Computed values

## reaction MoH2(EtCp)2* → MoH2(cyclo[C(CHCH3)CHCHCHCH])(EtCp)* + H* on Mo(110) precovered with 1.7 (EtCp) per nm², simulation cell of 1.75 nm² in the surface plane
harmonic transition-state theory on optB88-vdW//rev-vdW-DF2 results
remark: the same calculation in rev-vdW-DF2 missed its lab check on clean surfaces' barriers; may be too fast, as any rise to the separated fragments isn't counted
log₁₀ of the reaction probability per gas-surface collision at 300 °C, without blocking by the layer: 0.0

## the reaction Ru(C2H5)Cp(CO)2* → Ru(C2H5)(CO)2* + (Cp)* on Ru(0001) precovered with 3.8 NH per nm², 1.59 nm² cell
harmonic transition-state theory on RPBE//rev-vdW-DF2 results
remark: DFT didn't follow the whole path; may be too fast, as any rise to the separated fragments isn't counted
log₁₀ of the reaction probability per gas-surface collision at 300 °C, without blocking by the layer: -14.6